DFT results

crystal, symmetry, case, functional, remark, result
gaseous SnCl(OH)3, -, name: chlorotrihydroxotin, ωB97X-D3(BJ), -, Hirshfeld charge on the Sn atom 0.76 e; Hirshfeld charge on the Cl atom -0.18 e; Hirshfeld charge on each hydroxo ligand -0.19 e
OH-terminated α-quartz SiO2(0001) with 9.7 OH nm⁻² as geminal silanols, -, "C atom (in C8H25N4Zr; bonded to 3 H and N; one of 8 alike) of reacted Zr(NMe2)4 (turned into C8H25N4Zr (with H from the slab, on O)), adsorbed at an areal density of 0.70/nm²", r2SCAN+rVV10, other products may be lower, shortest bond length C-H 1.09 Å; longest bond length C-H 1.10 Å; bond length C-N 1.44 Å; height above the adsorbate-free surface's top heavy atom 3.2 Å
gaseous SbCl2(SH), -, name: dichloro(sulfanyl)antimony, CCSD(T)//ωB97X-D3(BJ), not checked against measurements, vertical ionization energy 10.14 eV; adiabatic ionization energy 9.67 eV; vertical electron affinity 0.34 eV; adiabatic electron affinity 1.85 eV; anion vertical detachment energy 3.20 eV
gas-phase dissociative electron attachment e⁻ + HtBu-amd → (CH3)3CNHC(CH2)NC(CH3)3 + H⁻, -, "parent molecule: N,N'-di-tert-butylacetamidine", ωB97M-V//ωB97X-D3(BJ), not checked against measurements, thermochemical threshold energy at 0 K 3.33 eV
an adlayer of SiF on Rh(211), -, 1.07 nm² cell, RPBE//rev-vdW-DF2, the surface itself rearranges, "mean formation energy per adsorbate (12.2 per nm², against HF(g), SiH4(g) and H2(g)) -2.25 eV"
CuPt7, Fm-3m, structure optimized with r2SCAN, r2SCAN + Boltzmann transport with a constant relaxation time, this method missed its lab check on Hall coefficients for a constant mean free path; the mean Hall coefficient's sign depends on the scattering that is assumed, ordinary weak-field Hall coefficient at 295 K (negative if electron-like) -0.713 ×10⁻¹⁰ m³/C
"initially bare Ge(100), with buckled dimers (p(2×2)), after adsorbing 4.7 F per nm²", -, "removal of one surface atom as GeF4(g), 1.28 nm² cell", RPBE//r2SCAN+rVV10, not checked against measurements; an upper bound, "removal energy (at the easiest site found, with any ligands taken from the surface) 2.72 eV"
amorphous In-Ga-Zn oxide (In:Ga:Zn = 1:1:4), -, "O atom (bonded to 2 Ga and 2 Zn; to 2 Ga and 1 Zn without the defect; 3.94 Å from the defect) at interstitial H (charge -1; as H on metal; nearest metals Zn at 1.6 Å, Zn at 1.9 Å, Zn at 2.6 Å, Zn at 2.8 Å and Zn at 2.9 Å)", HSE06 on r2SCAN geometries, such values missed their lab check; a learned potential made the glass; usually not the lowest form at this charge; includes a lasting rearrangement of the glass, quadrupole coupling C_Q of ¹⁷O 4.86 MHz
tetragonal (P42/nmc) HfO2 co-doped with 6.25 at.% Al and 6.25 at.% Ta (cation basis), -, "cell and ions relaxed to zero stress, single Hf28Al2Ta2O64 SQS cell", DFT (PBEsol), "the same calculation in r2SCAN+rVV10 missed its lab check; the tetragonal cell is distorted, and is tetragonal only on average", energy relative to the polar Pca21 phase 23.8 meV per formula unit
Al8Mo3, C2/m, "(100)-oriented single crystal, current direction [010], completely diffuse boundary scattering at the surfaces", r2SCAN + a Boltzmann size-effect model, "not checked against measurements; its bulk resistivity comes from a calculation that missed its lab check; it has a gap in HSE06, so may be no metal", square-wire resistivity at 295 K (5 nm wide) 2140 μΩ cm; square-wire resistivity at 295 K (10 nm wide) 1350 μΩ cm; square-wire resistivity at 295 K (20 nm wide) 906 μΩ cm
O monovacancy with additional H and F near the interface of amorphous InGaZnO4 capped with amorphous SiO2 (model 2), -, 1.7 Å from interface 1 on the amorphous SiO2 side, HISS, one site in one model; the defect moves or rebonds away from this site; the same calculation in HSE06 missed its lab check, transition level above valence band of amorphous InGaZnO4 (+2/0) 2.21 eV
TiN(100) (clean surface), -, "reaction [C6H4N3]* + Ru(tmm)(CO)3 → [C6H4N3]Ru(tmm)(CO)2* + CO (Ru(tmm)(CO)3 = tricarbonyl(trimethylenemethane)ruthenium) at a full inhibitor layer of benzotriazole (bound by benzotriazole → C6H4N3* + ½ H2; 5.0 per nm²), less one molecule per cell,, 1.78 nm² periodic slab model", rev-vdW-DF2//r2SCAN+rVV10, "not checked against measurements; from a constrained structure, not a true saddle", transition-state energy (relative to the separated reactants) 4.94 eV; activation barrier (from the adsorbed state) 5.31 eV
Si(111) covered by 1 ML H (one per top Si atom), -, "etch step (*Si)2Si(OH)2 + H2O2(g) → (*Si)Si(OH)3 + *Si(OH) (H2O2 breaking the Si-Si back bond; once the site has reacted with 1 H2O), in-plane supercell area: 1.15 nm2", RPBE//r2SCAN+rVV10, not checked against measurements, reaction energy (from the separated reactants to the product) -3.48 eV
"gallium zinc oxide (amorphous, 5 Ga per 1 Zn)", -, "O atom (bonded to 3 Ga at 1.86 to 2.00 Å), defect-free, melt-quenched sample 2", r2SCAN with semicore states, such values missed their lab check; a learned potential made the glass, quadrupole coupling C_Q of ¹⁷O 4.13 MHz
"calcium and hafnium co-doped zinc blende AlN, 12.5 at.% Ca and 12.5 at.% Hf on the cation sublattice", -, "cell and ions relaxed to zero stress, single Al36Ca6Hf6N48 SQS cell", r2SCAN+rVV10, -, mean Bader charge of Al 2.48 e; mean Bader charge of Hf 2.28 e; mean Bader charge of Ca 1.42 e; mean Bader charge of N -2.32 e
β-Ga2O3, C2/m, "Ga self-interstitial (Ga_i), most stable geometry for each charge state", r2SCAN meta-GGA, not checked against measurements, transition level above valence band (+3/+1) 2.64 eV; pressure coefficient of the transition level's height above the valence band (+3/+1) 11 meV/GPa; pressure coefficient of the transition level's depth below the conduction band (+3/+1) 34 meV/GPa